Computed values

GFN1-xTB (tight binding) predicts that lead germanide (PbGe7) in P3m1 (at a pressure of 1 GPa) has a cell volume per atom of 26 Å^3/atom.